Simulation summary

HfTi3Si2C6 [P3m1], neutral Si antisite on the Ti site (site 3 of 3), supercell size: 48 atoms, reference: pure elements / WC (remark: doubtful: it includes the strain energy of another functional's geometry) / formation energy E_f: 0.51 eV
RbH4VO2F4 [C2/c], neutral native H interstitial, supercell size: 24 atoms, reference: pure elements / WC (remark: doubtful: it includes the strain energy of another functional's geometry) / formation energy E_f: 1.37 eV